Simulation summary

| compound | case | method | shortest adsorbate-surface O(ads)···Al(surf) contact (non-bonded) [Å] |
|---|---|---|---|
| phenol adsorbed on fluorinated α-Al2O3(0001), with 15.3 bridging F per nm² | coverage 0.73 × 10¹⁴ cm⁻², molecular state | r2SCAN+rVV10 | 3.41 |